DFT results

Re2GaC (P-6m2); rev-vdW-DF2 (remark: doubtful: it includes the strain energy of another functional's geometry); energy of formation: 0.18 eV/atom